Task: estimate the PBEsol result for a (11-20)-oriented intermetallic AuCu3Sn2Bi2 surface in P3m1 (thickness t = 10.7 Å).
Answer: surface energy σ 0.77 J/m²

Q: What does r2SCAN give for a neutral Rh vacancy defect (site 2 of 3) in Sr2Rh4InAs3 (strontium rhodium indium arsenide) in P-4m2 (30-atom host supercell, chemical potentials taken from the elemental phases)?
A: The defect formation energy is 1.24 eV.